First-principles data

MACE-MPA-0 (machine-learned potential) predicts that HgIn2PbI3Cl in P1 (P1 order with 40% unlike pairs) has a formation energy from the elements of -0.69 eV/atom.
r2SCAN gives monoclinic Fe₂O₄Yb in C2/m a formation energy from the elements of -2.28 eV/atom.
r2SCAN predicts that monoclinic Cu₂GeMgS₂Te₂ in C2 has a formation energy from the elements of -0.51 eV/atom.
LDA predicts that orthorhombic HfMo₂N₂V in Amm2 (remark: doubtful: it includes the strain energy of another functional's geometry) has a formation energy from the elements of -1.07 eV/atom.
r2SCAN gives Ba3SrFe2O9 in P-3m1 a formation energy from the elements of -2.30 eV/atom.
PBEsol predicts that monoclinic P₂O₅ (phosphorus pentoxide) in C2/c has a formation energy from the elements of -1.94 eV/atom. In experiments on P4O10 (phase not stated), the formation enthalpy is -2984 kJ/mol (298 K, relative to white P).
PBEsol predicts that monoclinic BaO₃Sn₂ in C2/c has a formation energy from the elements of -1.90 eV/atom.
LDA gives Cs5AuAsP in R-3m (R-3m order with 0% unlike pairs) (remark: doubtful: it includes the strain energy of another functional's geometry) a formation energy from the elements of -0.51 eV/atom.
PBEsol predicts that cubic CdLi₂Si in F4̄3m has a formation energy from the elements of -0.24 eV/atom.
LDA predicts that Zn4ScAlO7 in P63/mmc (remark: doubtful: it includes the strain energy of another functional's geometry) has a formation energy from the elements of -2.43 eV/atom.
PET-OMat-S (machine-learned potential) predicts that monoclinic Cd₃Pb₂SSe₃Te in Cm has a formation energy from the elements of -0.49 eV/atom.
rev-vdW-DF2 predicts that V4SeTe7 in P3m1 has a formation energy from the elements of -0.34 eV/atom.
r2SCAN predicts that orthorhombic HgLi₂Se₄Si in Pmn2₁ has a formation energy from the elements of -0.85 eV/atom.
r2SCAN predicts that orthorhombic Al₂As₃In₂N in Pmm2 has a formation energy from the elements of -0.47 eV/atom.
r2SCAN gives cubic F₃HK₄ in Pm3̄m a formation energy from the elements of -2.28 eV/atom.
SevenNet-0 (machine-learned potential) gives rhombohedral Ga₂MgO₆Si in R3 a formation energy from the elements of -2.26 eV/atom.